Relaxed structures from a DFT study of these cases:
- an O vacancy with added H near the interface of monoclinic HfO2(001) on amorphous SiO2
- an O vacancy near the interface of monoclinic HfO2(001) on amorphous SiO2

They can include metastable forms and reference structures, such as a clean host or a free molecule. Learned potentials proposed many of the starting structures, and made any amorphous part.

A periodic cell (HHf50O177Si39, charge -1), relaxed in r2SCAN:
267
Lattice="11.4649 0 0 0.1224 11.5557 0 0 0 26.6217" pbc="T T T"
O 10.496 1.843 0.105
O 0.535 4.052 0.095
O 1.049 6.68 0.115
O 7.889 8.861 0.13
O 3.421 11.281 0.072
O 2.871 8.564 0.151
O 6.095 4.088 0.293
H 7.09 6.373 0.383
O 2.778 2.276 0.52
O 9.626 5.309 0.493
O 0.578 9.281 0.527
O 7.428 0.204 0.664
Hf 5.657 11.322 0.686
Hf 9.935 9.009 0.971
Hf 3.725 6.824 1.071
Hf 0.774 2.228 1.24
Hf 7.679 4.606 1.212
Hf 9.09 0.823 1.405
Hf 4.711 3.164 1.398
Hf 0.12 5.593 1.581
Hf 6.761 7.789 1.614
Hf 2.382 10.078 1.558
O 1.18 0.298 1.779
O 8.283 2.716 1.792
O 3.643 4.928 1.799
O 5.78 9.604 1.807
O 10.601 7.356 2.002
O 5.458 1.434 2.377
O 10.112 10.698 2.401
O 0.91 3.766 2.561
O 7.753 6.118 2.629
O 3.268 8.346 2.61
O 10.806 1.752 2.747
O 8.585 8.661 2.723
O 6.253 4.019 2.826
O 1.637 6.27 2.849
O 3.867 10.96 2.754
O 3.513 2.842 3.243
O 8.149 0.577 3.297
O 10.331 5.127 3.254
O 1.237 9.734 3.287
O 5.913 7.571 3.525
Hf 0.318 11.553 3.65
Hf 7.149 2.313 3.654
Hf 2.609 4.621 3.697
Hf 9.469 6.981 3.715
Hf 4.856 9.325 3.714
Hf 3.977 1.041 4.019
Hf 1.76 7.926 4.143
Hf 8.663 10.291 4.066
Hf 10.85 3.365 4.151
Hf 6.311 5.668 4.205
O 1.929 0.779 4.407
O 6.646 10.067 4.417
O 8.847 3.055 4.513
O 4.302 5.393 4.5
O 11.216 7.565 4.576
O 5.864 1.322 5.036
O 10.542 10.54 5.049
O 1.301 3.634 5.115
O 8.227 5.929 5.188
O 3.65 8.239 5.171
O 11.139 1.461 5.339
O 4.368 10.716 5.335
O 6.594 3.784 5.397
O 2.047 6.079 5.434
O 8.931 8.393 5.38
O 3.59 2.034 5.911
O 1.358 8.969 5.937
O 8.276 11.283 5.931
O 10.495 4.371 5.984
O 5.947 6.581 6.088
Hf 1.585 1.732 6.272
Hf 10.84 8.619 6.336
Hf 6.277 10.965 6.272
Hf 8.476 4.059 6.353
Hf 3.918 6.355 6.382
Hf 9.895 0.409 6.698
Hf 5.313 2.74 6.706
Hf 3.111 9.651 6.731
Hf 0.769 5.057 6.788
Hf 7.699 7.339 6.796
O 2.132 11.441 7.039
O 8.963 2.228 7.133
O 4.352 4.521 7.143
O 6.695 9.117 7.085
O 11.305 6.851 7.242
O 10.875 10.275 7.65
O 6.21 1.043 7.657
O 1.649 3.349 7.72
O 8.577 5.644 7.812
O 3.999 7.957 7.779
O 4.775 10.523 7.928
O 0.096 1.289 7.951
O 7.011 3.625 8.003
O 9.344 8.193 8.035
O 2.442 5.917 8.053
O 8.826 0.081 8.526
O 4.277 2.423 8.547
O 2.006 9.297 8.512
O 11.154 4.706 8.644
O 6.666 7.035 8.706
Hf 7.91 1.869 8.898
Hf 5.663 8.806 8.931
Hf 1.086 11.109 8.866
Hf 3.318 4.2 8.97
Hf 10.229 6.513 9.069
Hf 4.705 0.591 9.276
Hf 9.382 9.83 9.347
Hf 0.16 2.885 9.368
Hf 7.101 5.202 9.441
Hf 2.494 7.556 9.447
O 2.706 0.243 9.669
O 7.39 9.542 9.713
O 9.634 2.437 9.875
O 5.09 4.886 9.862
O 0.529 7.105 9.924
O 11.26 10.119 10.208
O 6.59 0.83 10.253
O 2.022 3.162 10.308
O 8.96 5.392 10.442
O 4.425 7.726 10.399
O 0.458 0.984 10.544
O 7.331 3.288 10.542
O 5.133 10.223 10.51
O 2.823 5.59 10.642
O 9.686 7.923 10.723
O 4.317 1.606 11.076
O 2.109 8.845 11.112
O 8.965 10.95 11.138
O 11.253 3.855 11.271
Hf 2.314 1.195 11.521
O 6.705 6.102 11.528
Hf 9.216 3.619 11.597
Hf 4.702 5.914 11.626
Hf 7.058 10.447 11.592
Hf 0.116 8.256 11.702
Hf 6.13 2.184 11.79
Hf 10.747 11.529 11.825
Hf 3.853 9.458 11.898
Hf 1.557 4.576 12.026
Hf 8.416 7.011 12.346
O 7.526 8.741 12.353
O 3.032 11.139 12.366
O 5.001 3.834 12.495
O 1.461 6.886 12.575
O 10.998 9.834 12.718
O 9.635 1.642 12.807
O 2.53 2.871 12.845
O 7.203 0.656 12.883
O 4.008 7.713 13.013
O 0.688 0.65 13.145
O 7.601 3.063 13.056
O 9.364 4.91 13.115
O 10.482 7.061 13.15
O 5.465 10.482 13.087
O 3.287 5.388 13.274
Si 3.989 3.071 13.539
O 4.767 1.567 13.614
Si 8.241 1.694 13.649
Si 2.715 6.88 13.59
O 0.494 4.78 13.663
Si 10.604 5.584 13.929
Si 5.025 0.018 14.239
O 8.062 6.913 14.332
O 1.597 9.812 14.26
Si 0.826 11.278 14.457
O 3.86 3.483 15.052
O 2.301 7.392 15.076
O 3.93 10.977 15.084
O 10.788 11.02 15.069
O 8.188 1.666 15.276
O 6.124 0.229 15.396
O 10.442 5.435 15.536
Si 1.591 8.781 15.525
O 8.934 9.109 15.532
O 1.531 0.41 15.695
Si 8.19 7.659 15.734
O 11.498 8.608 15.901
Si 10.335 9.752 15.986
Si 6.874 1.374 16.235
Si 2.894 11.103 16.299
O 5.979 2.73 16.433
O 6.721 7.866 16.359
Si 4.583 3.575 16.477
O 4.741 5.16 16.739
O 2.396 9.592 16.693
O 8.963 6.881 16.962
Si 10.222 5.878 17.067
O 3.512 2.972 17.517
O 10.235 10.268 17.499
O 3.426 0.311 17.552
O 11.524 6.654 17.636
O 4.526 7.718 17.601
O 7.197 0.768 17.7
Si 6.045 8.306 17.742
Si 4.133 6.16 17.869
O 6.302 9.889 17.859
O 2.546 6.017 18.022
O 10.013 4.658 18.159
Si 3.076 1.677 18.363
O 1.498 1.675 18.679
Si 7.025 11.063 18.709
Si 1.168 6.384 18.769
O 6.603 7.651 19.132
Si 10.065 10.546 19.066
O 4.858 5.668 19.225
O 10.739 0.343 19.433
O 8.464 10.656 19.358
Si 10.697 4.357 19.632
O 3.979 1.723 19.682
O 0.645 5.155 19.683
O 1.363 7.696 19.674
Si 0.379 1.445 19.833
O 11.005 2.812 19.948
O 10.76 9.354 19.924
O 5.946 11.37 19.869
Si 6.071 6.392 20.002
O 7.291 5.366 20.204
Si 0.743 8.91 20.521
O 1.823 10.13 20.459
Si 4.827 0.788 20.682
O 9.744 4.85 20.84
O 1.179 1.004 21.193
O 5.431 6.793 21.443
O 5.85 1.728 21.487
Si 8.272 5.025 21.45
O 3.683 0.001 21.555
Si 2.201 11.246 21.592
O 5.164 4.179 22.003
O 7.714 3.636 22.132
O 0.571 8.487 22.076
Si 6.227 3.009 22.379
O 8.242 6.296 22.471
Si 5.032 5.699 22.572
O 1.732 10.621 23.03
O 3.585 5.886 23.206
Si 0.768 9.343 23.441
O 6.068 5.82 23.8
O 6.067 2.438 23.893
Si 7.457 6.617 23.876
O 10.796 9.834 23.96
O 7.154 8.155 24.245
O 10.13 0.721 24.336
O 11.32 2.999 24.427
O 1.822 4.708 24.505
O 8.291 10.411 24.499
O 3.521 1.439 24.587
O 1.372 8.426 24.62
Si 3.331 5.209 24.674
O 10.832 5.532 24.765
Si 9.815 10.779 24.815
Si 4.829 2.4 24.921
O 4.216 3.881 24.953
O 8.308 5.907 25.028
Si 0.406 4.37 25.113
Si 11.108 1.625 25.211
Si 7.281 9.405 25.296
O 1.126 1.04 25.67
Si 9.723 6.207 25.731
O 5.93 10.194 25.664
O 3.672 6.231 25.834
Si 2.758 1.074 25.979
O 10.068 7.747 25.978
Si 1.371 8.172 26.221
O 5.205 1.762 26.377
O 9.975 10.772 26.429

A periodic cell (HHf50O177Si39, charge -1), relaxed in r2SCAN:
267
Lattice="11.4649 0 0 0.1224 11.5557 0 0 0 26.6217" pbc="T T T"
O 10.469 1.832 0.09
O 0.497 4.065 0.084
O 1.032 6.689 0.09
O 2.91 8.594 0.092
O 7.873 8.816 0.122
O 3.442 11.281 0.066
O 6.019 4.079 0.197
O 2.74 2.282 0.502
O 0.604 9.286 0.52
O 7.373 0.174 0.618
O 9.615 5.342 0.585
Hf 5.582 11.477 0.941
Hf 3.908 6.898 0.998
Hf 9.965 9.029 0.999
Hf 7.57 4.705 1.129
Hf 0.745 2.24 1.233
Hf 9.019 0.856 1.394
Hf 4.669 3.233 1.38
Hf 2.378 10.083 1.545
Hf 0.149 5.615 1.598
Hf 6.775 7.769 1.629
O 1.183 0.319 1.774
O 8.219 2.732 1.789
O 3.683 4.993 1.81
O 5.781 9.672 1.792
O 10.642 7.392 2.01
O 5.453 1.461 2.365
O 10.112 10.746 2.381
O 0.935 3.772 2.547
O 3.262 8.377 2.561
O 10.792 1.781 2.741
O 7.875 6.118 2.656
O 8.622 8.704 2.721
O 3.893 11.024 2.714
O 6.215 4.049 2.775
O 1.626 6.284 2.876
O 3.516 2.861 3.231
O 8.096 0.582 3.272
O 10.406 5.169 3.3
O 1.249 9.765 3.281
O 5.807 7.516 3.403
Hf 0.197 0.027 3.64
Hf 7.182 2.38 3.636
Hf 2.638 4.66 3.685
Hf 9.484 7.006 3.72
Hf 4.863 9.345 3.669
Hf 3.969 1.078 4.043
Hf 10.882 3.395 4.149
Hf 1.771 7.948 4.132
Hf 8.672 10.313 4.06
Hf 6.341 5.674 4.176
O 1.936 0.796 4.411
O 6.66 10.016 4.429
O 8.874 3.078 4.507
O 4.332 5.383 4.516
O 11.244 7.595 4.587
O 5.872 1.349 5.018
O 10.548 10.566 5.035
O 1.324 3.658 5.115
O 3.664 8.263 5.143
O 8.25 5.949 5.201
O 11.152 1.48 5.337
O 4.378 10.737 5.309
O 6.618 3.808 5.369
O 2.075 6.106 5.438
O 8.951 8.416 5.384
O 3.599 2.061 5.917
O 1.377 9 5.932
O 8.28 11.317 5.912
O 10.518 4.377 5.999
O 5.967 6.646 6.035
Hf 1.589 1.755 6.277
Hf 8.501 4.084 6.35
Hf 10.863 8.634 6.336
Hf 6.285 10.979 6.256
Hf 3.947 6.374 6.367
Hf 9.903 0.428 6.689
Hf 5.335 2.762 6.696
Hf 3.128 9.67 6.715
Hf 0.794 5.079 6.786
Hf 7.717 7.361 6.791
O 2.152 11.464 7.039
O 8.975 2.244 7.128
O 6.728 9.15 7.099
O 4.393 4.552 7.152
O 11.325 6.869 7.245
O 6.224 1.063 7.645
O 10.889 10.3 7.642
O 1.669 3.368 7.722
O 8.593 5.664 7.813
O 4.016 7.981 7.764
O 0.11 1.309 7.947
O 4.79 10.544 7.914
O 7.027 3.645 7.99
O 9.364 8.208 8.042
O 2.464 5.934 8.053
O 8.83 0.092 8.516
O 4.297 2.443 8.539
O 2.022 9.315 8.505
O 11.176 4.725 8.647
O 6.665 7.043 8.687
Hf 7.922 1.885 8.888
Hf 5.677 8.826 8.921
Hf 1.101 11.125 8.86
Hf 3.338 4.22 8.968
Hf 10.246 6.528 9.07
Hf 4.719 0.609 9.267
Hf 9.394 9.849 9.343
Hf 0.178 2.904 9.366
Hf 7.117 5.219 9.436
Hf 2.507 7.574 9.439
O 2.722 0.259 9.667
O 7.408 9.537 9.726
O 9.648 2.451 9.869
O 5.109 4.898 9.868
O 0.545 7.123 9.924
O 6.603 0.844 10.244
O 11.271 10.133 10.201
O 2.039 3.177 10.309
O 8.973 5.401 10.437
O 4.436 7.741 10.393
O 0.474 0.998 10.543
O 7.344 3.302 10.534
O 5.147 10.239 10.502
O 2.839 5.604 10.642
O 9.703 7.926 10.736
O 4.332 1.621 11.073
O 2.119 8.861 11.109
O 8.978 10.967 11.134
O 11.268 3.869 11.272
Hf 2.33 1.21 11.518
O 6.721 6.128 11.529
Hf 9.229 3.633 11.59
Hf 4.717 5.93 11.623
Hf 7.074 10.456 11.591
Hf 0.129 8.265 11.704
Hf 6.145 2.198 11.783
Hf 10.763 11.542 11.821
Hf 3.864 9.472 11.889
Hf 1.573 4.589 12.026
Hf 8.433 7.027 12.359
O 7.554 8.762 12.374
O 3.045 11.152 12.366
O 5.019 3.848 12.496
O 1.474 6.894 12.57
O 11.012 9.848 12.716
O 9.65 1.652 12.804
O 2.547 2.885 12.848
O 7.215 0.668 12.877
O 4.015 7.734 13.014
O 0.702 0.661 13.147
O 7.617 3.074 13.051
O 9.378 4.925 13.11
O 5.477 10.493 13.081
O 10.498 7.074 13.174
O 3.304 5.404 13.273
Si 4.007 3.086 13.54
O 4.78 1.579 13.618
Si 8.256 1.704 13.643
Si 2.727 6.893 13.588
O 0.509 4.792 13.668
Si 10.614 5.588 13.938
Si 5.037 0.027 14.234
O 1.602 9.816 14.264
O 8.08 6.919 14.352
Si 0.838 11.286 14.456
O 3.884 3.509 15.053
O 2.301 7.395 15.075
O 3.944 10.986 15.082
O 10.8 11.033 15.069
O 8.202 1.67 15.271
O 6.141 0.227 15.39
O 10.434 5.402 15.544
Si 1.597 8.785 15.529
O 8.941 9.128 15.53
O 1.545 0.409 15.701
Si 8.223 7.668 15.749
O 11.506 8.625 15.924
Si 10.341 9.769 15.988
Si 6.891 1.371 16.228
Si 2.909 11.101 16.299
O 5.994 2.724 16.433
O 6.763 7.844 16.407
Si 4.601 3.57 16.482
O 2.418 9.588 16.691
O 4.776 5.147 16.779
O 9.037 6.922 16.974
Si 10.261 5.876 17.073
O 3.527 2.957 17.513
O 10.223 10.293 17.498
O 3.437 0.302 17.561
O 0.151 6.596 17.595
O 7.208 0.769 17.698
O 4.567 7.7 17.654
Si 6.081 8.303 17.779
Si 4.197 6.138 17.927
O 6.314 9.89 17.866
O 2.616 5.979 18.12
O 10.012 4.7 18.209
Si 3.081 1.67 18.362
O 1.502 1.67 18.672
Si 7.028 11.071 18.711
Si 1.207 6.367 18.787
Si 10.06 10.555 19.067
O 6.648 7.682 19.184
O 4.966 5.654 19.263
O 10.741 0.344 19.444
O 8.463 10.669 19.373
O 3.968 1.72 19.695
Si 10.706 4.369 19.669
O 0.651 5.169 19.723
O 1.36 7.705 19.661
Si 0.383 1.449 19.828
O 11.012 2.816 19.938
O 10.747 9.35 19.913
O 5.943 11.377 19.868
Si 6.137 6.421 20.062
O 7.379 5.441 20.323
Si 0.729 8.909 20.51
O 1.803 10.133 20.454
Si 4.811 0.775 20.689
O 9.785 4.818 20.923
O 1.182 1.013 21.191
O 5.821 1.698 21.527
O 5.464 6.81 21.495
Si 8.321 4.979 21.555
Si 2.182 11.244 21.59
O 3.792 11.532 21.556
O 5.178 4.179 21.975
O 7.716 3.572 22.146
O 0.55 8.481 22.064
Si 6.209 2.992 22.392
Si 5.02 5.681 22.575
O 8.318 6.146 22.699
O 1.695 10.622 23.024
O 3.555 5.872 23.163
Si 0.729 9.341 23.428
O 6.022 5.757 23.843
O 6.025 2.476 23.919
O 10.739 9.819 23.926
Si 7.412 6.521 24.006
O 7.141 8.098 24.237
O 10.101 0.71 24.328
O 11.332 2.978 24.421
O 1.71 4.841 24.477
O 8.234 10.401 24.525
O 3.498 1.415 24.574
Si 3.254 5.235 24.645
O 1.347 8.441 24.61
O 10.656 5.463 24.776
Si 9.782 10.768 24.806
Si 4.772 2.417 24.929
O 4.077 3.867 24.918
Si 0.334 4.381 25.108
Si 11.095 1.604 25.205
O 8.131 5.928 25.33
Si 7.308 9.32 25.298
H 5.068 9.505 25.561
O 5.846 10.088 25.582
O 1.108 1 25.658
Si 9.674 6.21 25.819
O 3.66 6.265 25.777
Si 2.741 1.068 25.975
O 10.041 7.751 25.982
Si 1.397 8.169 26.212
O 5.145 1.773 26.38
O 9.954 10.751 26.41

A periodic cell (HHf50O177Si39, charge -1), relaxed in r2SCAN:
267
Lattice="11.4649 0 0 0.1224 11.5557 0 0 0 26.6217" pbc="T T T"
O 10.49 1.854 0.109
O 0.515 4.108 0.096
O 2.864 8.663 0.092
O 7.917 8.822 0.129
O 3.425 11.311 0.092
O 5.986 4.118 0.213
O 1.225 6.747 0.232
O 2.74 2.299 0.486
O 0.564 9.322 0.53
O 7.434 0.224 0.638
O 9.628 5.344 0.588
Hf 5.659 11.329 0.692
H 5.144 7.487 0.794
Hf 9.947 9.053 0.99
Hf 7.546 4.761 1.104
Hf 3.4 6.775 1.06
Hf 0.762 2.248 1.243
Hf 9.049 0.89 1.429
Hf 4.69 3.156 1.38
Hf 0.094 5.604 1.629
Hf 2.391 10.114 1.554
Hf 6.849 7.781 1.684
O 1.18 0.333 1.789
O 8.235 2.742 1.823
O 3.6 4.889 1.785
O 5.787 9.658 1.828
O 10.635 7.396 2.03
O 5.453 1.442 2.375
O 10.099 10.723 2.401
O 0.904 3.787 2.562
O 3.238 8.38 2.573
O 7.873 6.104 2.708
O 8.577 8.675 2.721
O 10.802 1.774 2.76
O 6.202 4.07 2.771
O 1.726 6.298 2.796
O 3.848 10.972 2.78
O 3.491 2.828 3.24
O 8.115 0.586 3.309
O 10.423 5.177 3.329
O 1.224 9.754 3.284
O 5.777 7.476 3.386
Hf 7.156 2.368 3.613
Hf 0.2 0.015 3.657
Hf 2.628 4.608 3.707
Hf 9.48 7.003 3.748
Hf 4.863 9.335 3.674
Hf 3.989 1.047 4.032
Hf 1.769 7.958 4.145
Hf 8.665 10.314 4.073
Hf 10.86 3.369 4.175
Hf 6.335 5.655 4.199
O 1.931 0.779 4.428
O 6.66 9.991 4.445
O 8.858 3.081 4.518
O 4.318 5.358 4.514
O 11.252 7.571 4.601
O 5.872 1.33 5.035
O 1.312 3.636 5.125
O 10.544 10.554 5.05
O 8.241 5.94 5.231
O 3.652 8.247 5.152
O 4.385 10.718 5.333
O 11.144 1.471 5.351
O 6.601 3.799 5.376
O 2.055 6.085 5.424
O 8.954 8.4 5.39
O 3.598 2.05 5.917
O 1.373 8.998 5.938
O 8.279 11.295 5.925
O 10.508 4.362 6.017
O 5.952 6.64 6.043
Hf 1.595 1.735 6.284
Hf 10.861 8.624 6.348
Hf 6.282 10.966 6.272
Hf 8.488 4.066 6.361
Hf 3.931 6.36 6.368
Hf 9.9 0.413 6.703
Hf 5.327 2.743 6.702
Hf 3.13 9.658 6.729
Hf 0.785 5.066 6.796
Hf 7.709 7.346 6.811
O 8.968 2.228 7.137
O 6.725 9.135 7.113
O 2.156 11.45 7.056
O 4.383 4.539 7.154
O 11.321 6.858 7.255
O 6.219 1.048 7.659
O 1.664 3.356 7.729
O 10.887 10.284 7.655
O 8.588 5.649 7.832
O 4.012 7.964 7.771
O 4.787 10.528 7.932
O 0.108 1.293 7.958
O 7.021 3.631 8
O 9.359 8.195 8.05
O 2.456 5.924 8.051
O 8.826 0.079 8.528
O 4.288 2.429 8.546
O 2.017 9.3 8.513
O 11.174 4.714 8.659
O 6.659 7.029 8.697
Hf 7.918 1.873 8.9
Hf 5.673 8.813 8.936
Hf 1.1 11.112 8.873
Hf 3.333 4.208 8.972
Hf 10.241 6.515 9.082
Hf 4.715 0.598 9.28
Hf 0.175 2.89 9.375
Hf 7.114 5.204 9.448
Hf 2.503 7.561 9.449
Hf 9.39 9.835 9.356
O 2.719 0.244 9.682
O 7.404 9.524 9.739
O 9.645 2.441 9.877
O 5.104 4.887 9.874
O 0.541 7.112 9.932
O 11.268 10.122 10.212
O 6.6 0.833 10.256
O 2.037 3.166 10.317
O 8.971 5.389 10.45
O 4.432 7.73 10.402
O 7.341 3.29 10.543
O 5.145 10.227 10.516
O 0.471 0.987 10.553
O 2.834 5.593 10.643
O 9.699 7.916 10.745
O 4.329 1.611 11.083
O 2.117 8.852 11.116
O 8.975 10.956 11.145
O 11.266 3.856 11.282
Hf 2.326 1.201 11.531
O 6.718 6.118 11.538
Hf 9.228 3.623 11.601
Hf 4.714 5.919 11.629
Hf 7.071 10.445 11.605
Hf 0.126 8.255 11.713
Hf 6.143 2.187 11.794
Hf 10.76 11.532 11.831
Hf 3.859 9.465 11.902
Hf 1.57 4.581 12.034
Hf 8.431 7.017 12.373
O 7.551 8.751 12.387
O 3.044 11.146 12.38
O 5.017 3.839 12.499
O 1.473 6.883 12.574
O 11.011 9.837 12.725
O 9.649 1.644 12.812
O 7.215 0.659 12.888
O 2.547 2.878 12.858
O 4.012 7.727 13.024
O 7.615 3.065 13.059
O 9.375 4.915 13.121
O 5.475 10.487 13.093
O 0.703 0.654 13.152
O 10.498 7.063 13.182
O 3.301 5.397 13.276
Si 4.007 3.081 13.547
O 4.779 1.574 13.628
Si 2.723 6.885 13.595
Si 8.255 1.696 13.652
O 0.508 4.784 13.676
Si 10.612 5.578 13.949
Si 5.037 0.021 14.246
O 1.602 9.809 14.271
O 8.088 6.918 14.367
Si 0.839 11.28 14.463
O 3.894 3.518 15.056
O 2.293 7.386 15.081
O 3.945 10.982 15.095
O 10.798 11.031 15.068
O 8.205 1.665 15.28
O 6.143 0.223 15.399
Si 1.594 8.779 15.537
O 8.94 9.133 15.55
O 10.431 5.391 15.555
O 1.543 0.402 15.709
Si 8.229 7.668 15.765
O 11.503 8.626 15.933
Si 10.342 9.775 15.998
Si 6.893 1.368 16.237
Si 2.907 11.094 16.31
O 5.995 2.719 16.439
O 6.768 7.838 16.42
Si 4.604 3.568 16.489
O 2.417 9.58 16.698
O 4.787 5.141 16.795
O 9.049 6.923 16.986
Si 10.269 5.872 17.084
O 3.518 2.95 17.504
O 10.239 10.317 17.503
O 3.428 0.294 17.574
O 0.167 6.588 17.59
O 7.215 0.769 17.706
O 4.571 7.7 17.658
Si 6.083 8.307 17.787
Si 4.207 6.138 17.938
O 6.318 9.896 17.866
O 2.627 5.971 18.127
O 10.022 4.704 18.228
Si 3.079 1.669 18.367
O 1.502 1.675 18.688
Si 7.035 11.071 18.718
Si 1.218 6.372 18.788
Si 10.069 10.57 19.074
O 6.649 7.697 19.195
O 4.975 5.663 19.277
O 8.47 10.666 19.376
O 10.736 0.365 19.463
O 1.378 7.724 19.64
O 3.979 1.727 19.689
Si 10.716 4.385 19.693
O 0.658 5.191 19.74
Si 0.388 1.46 19.85
O 10.766 9.365 19.91
O 5.95 11.378 19.872
O 11.029 2.833 19.971
Si 6.143 6.436 20.076
O 7.39 5.461 20.331
Si 0.751 8.922 20.5
O 1.826 10.146 20.453
Si 4.828 0.791 20.688
O 9.796 4.845 20.943
O 1.19 1.014 21.208
O 5.847 1.732 21.495
O 5.472 6.826 21.507
O 3.688 0 21.562
Si 8.329 5.014 21.571
Si 2.205 11.25 21.597
O 5.189 4.199 21.991
O 0.572 8.482 22.051
O 7.729 3.604 22.163
Si 6.225 3.01 22.388
Si 5.032 5.702 22.594
O 8.316 6.192 22.703
O 1.729 10.61 23.027
O 3.565 5.896 23.18
Si 0.745 9.341 23.415
O 6.039 2.455 23.902
O 6.033 5.777 23.861
O 10.77 9.844 23.913
Si 7.411 6.569 24.018
O 10.1 0.724 24.335
O 7.125 8.124 24.286
O 11.322 2.983 24.437
O 1.715 4.815 24.456
O 8.274 10.38 24.489
O 3.498 1.408 24.57
Si 3.257 5.213 24.635
O 1.312 8.408 24.605
O 10.691 5.484 24.79
Si 9.794 10.772 24.797
Si 4.783 2.402 24.907
O 4.098 3.854 24.868
Si 0.345 4.377 25.109
Si 11.094 1.606 25.217
O 8.156 5.937 25.317
Si 7.273 9.391 25.317
O 1.106 1.005 25.66
O 5.93 10.183 25.682
O 3.607 6.193 25.826
Si 9.685 6.215 25.818
Si 2.738 1.074 25.97
O 10.141 7.729 26.008
Si 1.363 8.245 26.21
O 5.167 1.771 26.363
O 9.973 10.756 26.403
